DFT results

## trigonal Pt3SSe5 (P3m1, trigonal), V_Pt[0] (site 2 of 3), 36-site supercell, all Δμ = 0 relative to the elemental phases
MACE-MPA-0 (machine-learned potential) results
remark: doubtful: it includes the strain energy of another functional's geometry
E_f: 1.76 eV